Computed values

DFT (r2SCAN) predicts that Ge→As substitution at the PdGe(001)/Ge(111) junction interface (1.2×10¹⁴/cm²) (remark: the Fermi level reaches a band edge; an idealized interface; this method failed its lab check) has an n-type SBH of 0.32 eV and a p-type Schottky barrier height of 0.03 eV.